Computed values

| Formula | Space group | Case | lab value | Method | Maximum site-projected spin moment [Bohr magnetons] |
|---|---|---|---|---|---|
| chromium thiobromide | Pmmn, #59 | sheet, 2 monolayers | - | rVV10 | 2.694 |
| HfTi2VO8 | Pm | - | - | SCAN | 0.962 |
| Sn₂GeSiO₈ | P2/m, #10 | V_{Sn}⁰, calculated in a cell of 48 atoms | - | r²SCAN | 0.625 |
| TiVO4 | Cmmm | (100) surface, 6.4 Å film | - | GGA-PBEsol | 0.920 |
| PbFe₂SnO₆ | R3, #146 | - | - | GGA-PBEsol | 3.677 |
| WMoSTe₃ | P3m1, #156 | V_{Mo}⁰, calculated in a cell of 24 atoms | - | GGA-PBE | 0.000 |
| nickelous oxide | R3̄m, #166 | - | ordered moment 2 μB (rhombohedral, for Ni, neutron diffraction) | GGA-PBE | 1.348 |
| Rb₄VS₄ | P4̄3m, #215 | - | - | GGA-PBEsol | 1.012 |